Relaxed structures from a DFT study of Mo(CO)6 adsorbed on bare Ta(110)

They can include metastable forms and reference structures, such as a clean host or a free molecule. Learned potentials proposed many of the starting structures, and made any amorphous part.

A slab (C6MoO6Ta64), relaxed in r2SCAN+rVV10 with the first 32 atoms held:
77
Lattice="11.4097 0 0 -3.8032 10.7572 0 0 0 28" pbc="T T F"
Ta 0.951 1.345 5
Ta 3.803 1.345 5
Ta 6.656 1.345 5
Ta 9.508 1.345 5
Ta 0 4.034 5
Ta 2.852 4.034 5
Ta 5.705 4.034 5
Ta 8.557 4.034 5
Ta -0.951 6.723 5
Ta 1.902 6.723 5
Ta 4.754 6.723 5
Ta 7.606 6.723 5
Ta -1.902 9.412 5
Ta 0.951 9.412 5
Ta 3.803 9.412 5
Ta 6.656 9.412 5
Ta 0 0 7.329
Ta 2.852 0 7.329
Ta 5.705 0 7.329
Ta 8.557 0 7.329
Ta -0.951 2.689 7.329
Ta 1.902 2.689 7.329
Ta 4.754 2.689 7.329
Ta 7.606 2.689 7.329
Ta -1.902 5.379 7.329
Ta 0.951 5.379 7.329
Ta 3.803 5.379 7.329
Ta 6.656 5.379 7.329
Ta -2.852 8.068 7.329
Ta 0 8.068 7.329
Ta 2.852 8.068 7.329
Ta 5.705 8.068 7.329
Ta 9.508 1.345 9.621
Ta -0.029 3.993 9.623
Ta 2.828 4.005 9.627
Ta 5.706 4.033 9.648
Ta -0.97 6.691 9.627
Ta 1.902 6.723 9.635
Ta 4.773 6.756 9.628
Ta -1.903 9.414 9.648
Ta 0.975 9.442 9.628
Ta 3.832 9.453 9.623
Ta 0.952 1.336 9.665
Ta 3.803 1.345 9.686
Ta 6.655 1.353 9.665
Ta 8.549 4.032 9.665
Ta 7.607 6.723 9.685
Ta 6.664 9.414 9.665
Ta 8.582 0.034 11.889
Ta 11.379 0.022 11.911
Ta 4.806 2.708 11.932
Ta 7.637 2.668 11.911
Ta 10.434 2.655 11.889
Ta 0.876 5.273 11.927
Ta 6.655 5.324 11.932
Ta 3.792 5.386 11.886
Ta -2.852 8.123 11.932
Ta 0.011 8.06 11.886
Ta 2.927 8.173 11.928
Ta -1.002 10.739 11.932
Ta 5.689 0.009 11.989
Ta 1.917 2.68 11.988
Ta 9.494 5.39 11.988
Ta 5.719 8.056 11.988
O 3.393 3.684 13.348
C 2.308 4.555 13.287
O 5.264 6.33 13.348
C -0.278 6.384 13.287
O -1.461 7.116 13.348
C 4.081 7.062 13.288
C 1.495 8.891 13.288
O 0.41 9.762 13.349
Mo 1.901 6.723 14.045
C 3.02 5.925 15.499
C 0.779 7.516 15.499
O 3.682 5.452 16.305
O 0.115 7.986 16.305

A slab (C6MoO6Ta64), relaxed in rev-vdW-DF2 with the first 32 atoms held:
77
Lattice="11.4314 0 0 -3.8105 10.7776 0 0 0 28.0532" pbc="T T F"
Ta 0.953 1.348 5.01
Ta 3.81 1.348 5.01
Ta 6.669 1.348 5.01
Ta 9.526 1.348 5.01
Ta 0 4.042 5.01
Ta 2.857 4.042 5.01
Ta 5.716 4.042 5.01
Ta 8.573 4.042 5.01
Ta -0.953 6.736 5.01
Ta 1.906 6.736 5.01
Ta 4.763 6.736 5.01
Ta 7.621 6.736 5.01
Ta -1.906 9.43 5.01
Ta 0.953 9.43 5.01
Ta 3.81 9.43 5.01
Ta 6.669 9.43 5.01
Ta 0 0 7.343
Ta 2.857 0 7.343
Ta 5.716 0 7.343
Ta 8.573 0 7.343
Ta -0.953 2.694 7.343
Ta 1.906 2.694 7.343
Ta 4.763 2.694 7.343
Ta 7.621 2.694 7.343
Ta -1.906 5.389 7.343
Ta 0.953 5.389 7.343
Ta 3.81 5.389 7.343
Ta 6.669 5.389 7.343
Ta -2.857 8.083 7.343
Ta 0 8.083 7.343
Ta 2.857 8.083 7.343
Ta 5.716 8.083 7.343
Ta 9.526 1.347 9.639
Ta -0.028 4.002 9.639
Ta 2.833 4.015 9.648
Ta -0.97 6.704 9.648
Ta 4.78 6.769 9.648
Ta 0.977 9.457 9.648
Ta 3.838 9.47 9.64
Ta 0.954 1.339 9.681
Ta 3.81 1.347 9.706
Ta 6.667 1.356 9.681
Ta 5.716 4.042 9.671
Ta 8.565 4.04 9.681
Ta 1.905 6.736 9.658
Ta 7.621 6.736 9.706
Ta -1.905 9.431 9.671
Ta 6.677 9.432 9.681
Ta 8.595 0.031 11.899
Ta 11.402 0.021 11.921
Ta 7.65 2.674 11.921
Ta 10.457 2.663 11.899
Ta 0.878 5.283 11.946
Ta 3.797 5.399 11.907
Ta 0.013 8.074 11.907
Ta 2.932 8.189 11.947
Ta 5.702 0.009 12.005
Ta 1.919 2.686 12.005
Ta 4.815 2.712 11.951
Ta 6.669 5.334 11.951
Ta 9.513 5.399 12.005
Ta -2.859 8.138 11.951
Ta 5.728 8.073 12.005
Ta -1.005 10.76 11.951
C 2.311 4.571 13.322
C -0.272 6.397 13.322
C 4.082 7.075 13.322
C 1.499 8.902 13.322
O 3.391 3.689 13.392
O 5.274 6.35 13.392
O -1.464 7.121 13.392
O 0.419 9.783 13.392
Mo 1.904 6.735 14.074
C 3.022 5.939 15.539
C 0.782 7.526 15.538
O 3.681 5.467 16.36
O 0.117 7.992 16.358

A slab (C6MoO6Ta64), relaxed in vdW-DF2 with the first 32 atoms held:
77
Lattice="11.7143 0 0 -3.9048 11.0444 0 0 0 28.7476" pbc="T T F"
Ta 0.976 1.381 5.134
Ta 3.905 1.381 5.134
Ta 6.834 1.381 5.134
Ta 9.762 1.381 5.134
Ta 0 4.142 5.134
Ta 2.928 4.142 5.134
Ta 5.857 4.142 5.134
Ta 8.786 4.142 5.134
Ta -0.976 6.902 5.134
Ta 1.953 6.902 5.134
Ta 4.881 6.902 5.134
Ta 7.809 6.902 5.134
Ta -1.953 9.663 5.134
Ta 0.976 9.663 5.134
Ta 3.905 9.663 5.134
Ta 6.834 9.663 5.134
Ta 0 0 7.525
Ta 2.928 0 7.525
Ta 5.857 0 7.525
Ta 8.786 0 7.525
Ta -0.976 2.761 7.525
Ta 1.953 2.761 7.525
Ta 4.881 2.761 7.525
Ta 7.809 2.761 7.525
Ta -1.953 5.523 7.525
Ta 0.976 5.523 7.525
Ta 3.905 5.523 7.525
Ta 6.834 5.523 7.525
Ta -2.928 8.283 7.525
Ta 0 8.283 7.525
Ta 2.928 8.283 7.525
Ta 5.857 8.283 7.525
Ta 0.978 1.366 9.916
Ta 3.905 1.381 9.95
Ta 6.831 1.395 9.916
Ta 9.762 1.38 9.873
Ta -0.03 4.099 9.879
Ta 2.895 4.113 9.883
Ta 5.851 4.146 9.91
Ta 8.771 4.138 9.916
Ta -0.992 6.861 9.883
Ta 1.952 6.903 9.92
Ta 4.897 6.944 9.883
Ta 7.81 6.903 9.95
Ta -1.946 9.659 9.91
Ta 1.01 9.693 9.883
Ta 3.935 9.707 9.879
Ta 6.848 9.667 9.916
Ta 8.808 0.032 12.178
Ta 11.693 0.015 12.214
Ta 7.831 2.746 12.214
Ta 10.716 2.729 12.178
Ta 4.939 2.784 12.235
Ta 3.875 5.544 12.177
Ta 6.832 5.46 12.236
Ta -2.927 8.346 12.236
Ta 0.03 8.262 12.177
Ta -1.034 11.022 12.236
Ta 5.857 0.029 12.284
Ta 1.953 2.732 12.284
Ta 0.888 5.397 12.27
Ta 9.734 5.513 12.284
Ta 5.885 8.293 12.284
Ta 3.017 8.408 12.27
C 2.373 4.667 13.612
C -0.298 6.553 13.612
C 4.202 7.252 13.612
C 1.532 9.141 13.612
O 3.453 3.775 13.708
O 5.401 6.53 13.709
O -1.496 7.275 13.709
O 0.452 10.03 13.709
Mo 1.954 6.901 14.454
C 3.095 6.097 15.953
C 0.816 7.708 15.955
O 3.754 5.633 16.781
O 0.161 8.173 16.785
